Computed values

*CHC(O)CCHCO → *CHC(O)CCHC + *O over Ir(100) | harmonic transition-state theory on optB88-vdW//rev-vdW-DF2 (remark: the same calculation in rev-vdW-DF2 missed its lab check on barriers) | log10 of the forward rate coefficient in s⁻¹ at 200 °C: 0.8 | log10 of the forward rate coefficient in s⁻¹ at 300 °C: 2.8 | log10 of the forward rate coefficient in s⁻¹ at 400 °C: 4.2 | log10 of the reverse rate constant in s⁻¹ at 300 °C, per site at unit coverages: 3.7
PtF2 + H → PtF + HF reaction with all species adsorbed on Pt(111) | harmonic transition-state theory on rev-vdW-DF2 (remark: this method missed its lab check on barriers; the path may rise further; only an estimate, as no saddle converged) | log₁₀(k_1/s⁻¹), forward step, per site with θ = 1 for each adsorbed reactant, T = 200 °C: 11.0 | log₁₀(k_1/s⁻¹), forward step, per site with θ = 1 for each adsorbed reactant, T = 300 °C: 11.4 | log₁₀(k_1/s⁻¹), forward step, per site with θ = 1 for each adsorbed reactant, T = 400 °C: 11.7 | log10 of the reverse rate constant in s⁻¹ at 300 °C, per site at unit coverages: 4.7
the reaction Al(C2H5)3Cl* → Al(C2H5)3* + Cl* on Al-terminated NiAl(100) | harmonic transition-state theory on rev-vdW-DF2 (remark: this method missed its lab check on barriers) | log10 of the forward rate coefficient in s⁻¹ at 200 °C: 7.0 | log10 of the forward rate coefficient in s⁻¹ at 300 °C: 8.2 | log10 of the forward rate coefficient in s⁻¹ at 400 °C: 8.9 | log10 of the reverse rate constant in s⁻¹ at 300 °C, per site at unit coverages: 7.1
the reaction CH3C(O)2CHC(C)O* → CH3C(O)2CHCO* + C* on Rh(100) | harmonic transition-state theory on RPBE//rev-vdW-DF2 | log10 of the forward rate coefficient in s⁻¹ at 200 °C: 4.9 | log10 of the forward rate coefficient in s⁻¹ at 300 °C: 6.5 | log10 of the forward rate coefficient in s⁻¹ at 400 °C: 7.5 | log10 of the reverse rate constant in s⁻¹ at 300 °C, per site at unit coverages: -0.7
conversion of adsorbed MoI4 and adsorbed SiI3 into adsorbed MoI3 and adsorbed SiI4 on Si-terminated Mo5Si3(110) | harmonic transition-state theory on RPBE//rev-vdW-DF2 (remark: close to its periodic image, so may depend on the cell's size; the saddle is only one stage's, and another may be higher; a much lower path may exist; DFT didn't follow the whole path) | log₁₀(k_1/s⁻¹), forward step, per site with θ = 1 for each adsorbed reactant, T = 200 °C: -2.6 | log₁₀(k_1/s⁻¹), forward step, per site with θ = 1 for each adsorbed reactant, T = 300 °C: 0.1 | log₁₀(k_1/s⁻¹), forward step, per site with θ = 1 for each adsorbed reactant, T = 400 °C: 2.1
N2H4* → 2 NH2* on Cl-precovered Ru(0001) (5.9 Cl/nm²), simulation cell of 1.02 nm² in the surface plane | harmonic transition-state theory on optB88-vdW//rev-vdW-DF2 (remark: the same calculation in rev-vdW-DF2 missed its lab check on clean surfaces' barriers) | log10 of the forward rate coefficient in s⁻¹ at 200 °C: 9.3 | log10 of the forward rate coefficient in s⁻¹ at 300 °C: 10.0 | log10 of the forward rate coefficient in s⁻¹ at 400 °C: 10.5 | log10 of the reverse rate constant in s⁻¹ at 300 °C, per site at unit coverages: -0.5
Si2Cl6* → 2 SiCl3* on Si-terminated NbSi2(10-12) with 6.5 CH3/nm² preadsorbed, simulation cell of 1.53 nm² in the surface plane | harmonic transition-state theory on r2SCAN+rVV10//rev-vdW-DF2 (remark: the same calculation in rev-vdW-DF2 missed its lab check on clean surfaces' barriers; the surface itself rearranges; the layer rearranges into a higher form than its reference, and a lower one may exist; may include a further rebuilding of the surface; may be too fast, as any rise to the separated fragments isn't counted; further bonds break past the saddle) | log10 of the forward rate coefficient in s⁻¹ at 200 °C: -10.5 | log10 of the forward rate coefficient in s⁻¹ at 300 °C: -6.5 | log10 of the forward rate coefficient in s⁻¹ at 400 °C: -3.7
the reaction SiHCl3* → SiCl3* + H* on Co/Si-terminated CoSi(100) precovered with 1.9 (EtCp) per nm², 1.56 nm² cell | harmonic transition-state theory on RPBE//rev-vdW-DF2 (remark: it may split as it lands; may be too fast, as any rise to the separated fragments isn't counted; the reactant is unbound in this method, so this means little) | log10 of the forward rate coefficient in s⁻¹ at 200 °C: 5.0 | log10 of the forward rate coefficient in s⁻¹ at 300 °C: 6.3 | log10 of the forward rate coefficient in s⁻¹ at 400 °C: 7.3